Calculations on Ag7AuGa2Sb (Cm, monoclinic) with DFT (r2SCAN) yield a cell volume per atom of 17.9 Å³/atom.
Calculations on SnVF5 (Immm, orthorhombic) (no spin) with DFT (PBEsol) yield a cell volume per atom of 15.9 Å³/atom.
With DFT (PBEsol), we obtain for CaCuBi (Pnma, orthorhombic) a cell volume per atom of 23.0 Å³/atom.
Calculations on ZnIn4P4Se (R3m, rhombohedral) (+2.4% biaxial strain in the (0001) plane) with PET-OMat-S (machine-learned potential) yield a cell volume per atom of 26.9 Å³/atom.